Computed values

Measurements on InSe (phase not stated) find a formation enthalpy of -28 kcal/mol (298 K). At the DFT-PBE level, rock salt InSe [Fm-3m] shows an enthalpy of formation of -0.43 eV atom⁻¹.
According to MACE-MPA-0 (machine-learned potential), Ni4SiGe3 [R3] has an enthalpy of formation of -0.25 eV atom⁻¹.
According to DFT-PBE, Ni3In2 [R-3m] has an enthalpy of formation of -0.14 eV atom⁻¹.
According to MACE-MPA-0 (machine-learned potential), ErCoAuB2 [I-4m2] has an enthalpy of formation of -0.27 eV atom⁻¹.